r²SCAN shifted to the HSE06 gap gives Ru8Ca3SrBa12O36 in P-3m1 an ordinary refractive index at 589 nm of 2.30 and a c-axis refractive index at 589 nm of 2.53.